Calculated properties

According to HSE06, an O interstitial defect (O_i) in wurtzite aluminum nitride (total magnetic moment 1 μB for q = -1 and 0 μB for q = -2, metastable configuration at q = -2) (remark: one charge is never the lowest (negative U)) has an E(−1/−2) - E_VBM of 3.05 eV and an E_CBM - E(−1/−2) of 2.55 eV. At the r²SCAN+rVV10 level, the band of the Ga-F stretch of F bonded to Ga and W (mixed with the Zn-O stretch of OH bonded to two Zn; one mode per cell) at the reacting site before the step O-H* + O-WF5* → (O)2WF4* + HF (earlier: WF6 binds at O-H and loses F as HF) on a-InGaZnO4 terminated by OH at an areal density of 6.9 nm⁻² (1.2 nm² supercell) (remark: one small patch, and a learned potential made the glass) shows an average length of the stretching bonds of 1.948 angstrom and a bond-projected interatomic force constant in Cartesian coordinates of 6.1 eV/Å². At the optB86b-vdW on r²SCAN geometries level, dissolved Mg in titanium monosilicide (No. 62) (rich limits from the elemental reference phases or the onset of spontaneous vacancy formation, neglecting secondary compound phases) (remark: not checked against measurements) shows an equilibrium activation energy for diffusion by the interstitial mechanism, relative to its most stable site (Ti-rich limit) of 5.96 eV and an equilibrium activation energy for diffusion by the interstitial mechanism, relative to its most stable site (Si-rich limit) of 6.26 eV. At the RPBE//rev-vdW-DF2 level, the CH3OH* → CH3* + OH* step on acac-precovered Ru(0001) (2.5 acac nm⁻²) (1.59 nm² cell, acac: acetylacetonate) (remark: the barrier may be too high, as the path starts above the reactants' lowest state; the barrier may be too low, as DFT didn't follow the whole path) shows a reverse reaction barrier with respect to separately adsorbed products of 1.90 eV and an Ea,app (from the gas-phase reactant) of 1.58 eV. According to transition-state theory on RPBE with PBEsol's prefactor, a single Mo adatom at an A step (with a square microfacet) of Pd(111) (remark: the same calculation in r2SCAN+rVV10 missed its lab check on barriers; the adatom is metastable, as it's lower once it enters or rearranges the surface; functionals disagree on its spin; the slab's magnetism may be an artefact; the prefactor is assumed, and may be tenfold off) has a terrace hopping rate per path at 25 °C of 2.1e+11 s⁻¹. At the r2SCAN level, interstitial Li at the Ga core of the perfect 60° dislocation in GaAs (F-43m) (Burgers vector 1/2⟨110⟩, line along ⟨110⟩, glide plane (111), core structure: glide set, with a 5/7 ring and a single period, one defect per 16.0 Å of line) (remark: this method missed its lab check in Si; includes the potential of a charged line, which depends on the cell) shows a binding energy to the dislocation (positive = attractive) at a Fermi level 0.16 eV above the VBM of 0.05 eV and a binding energy to the dislocation (positive = attractive) at a Fermi level 0.72 eV above the VBM of 0.38 eV. According to r2SCAN, Hf-site Zr (Zr_Hf) in hafnium nitride (No. 225) has a Bader charge on Zr of 1.84 e, a Zr site moment, m(Zr) of 0 μ_B, a relaxation volume of 1.0 Å³ and a shortest Zr-N interatomic distance of 2.30 angstrom. According to DD-PBE0 on HSE06 geometries, C-site B complexed with Si-site Be (B_C–Be_Si) in 4H-silicon carbide (4H polytype, charge 0, spin 1/2, on the hexagonal site of Si and the quasi-cubic site of C, about Cs symmetry, nucleus: C with 4 Si at 1.89 to 1.90 Å, 2.95 Å from the atom with the most spin, mean of 2 alike) (remark: this charge is never the stable one; probably depends on the cell's size) has an isotropic ¹³C hyperfine coupling constant of 3.29 MHz, an axial component b of the carbon-13 hyperfine tensor (A∥ = a + 2b) of 3.47 MHz and a net spin within the atom's Voronoi cell of 0.030 electrons.